Simulation summary

We ran PBE on TiTaO4 in Cmc2_1, orthorhombic and found that its lattice parameter a is 3.695 Å, its unit cell dimension b is 16.07 Å, its lattice parameter c is 5.138 Å, its crystal density is 6.373 g cm⁻³, its ⟨dNN⟩ is 1.939 Å and its d_min(Ti–any atom) is 1.997 Å. We ran PBEsol on MnCoPt4Al2 in R-3m, rhombohedral (at 15 GPa) and found that its lattice parameter a is 4.200 Å, its lattice parameter c is 20.59 Å, its crystal density is 15.02 g cm⁻³, its ⟨dNN⟩ is 2.551 Å, its min. Mn–1NN distance is 2.574 Å and its distance from manganese to the furthest atom in its first coordination sphere is 2.575 Å. We ran PBE+D3(BJ) on SnZnO2 in P4mm, tetragonal (at 6 GPa) and found that its lattice parameter a is 3.834 Å, its lattice parameter c is 3.887 Å, its crystal density is 6.281 g cm⁻³, its ⟨dNN⟩ is 2.058 Å, its min. O–1NN distance is 2.006 Å and its distance from oxygen to the furthest atom in its first coordination sphere is 2.213 Å. We ran PBEsol on ZrTaW2Si8 in C222, orthorhombic (-1% uniaxial strain along [100]) and found that its lattice parameter a is 8.327 Å, its unit cell dimension b is 8.645 Å, its lattice parameter c is 4.741 Å, its crystal density is 8.414 g cm⁻³, its ⟨dNN⟩ is 2.534 Å and its min. Ta–1NN distance is 2.566 Å.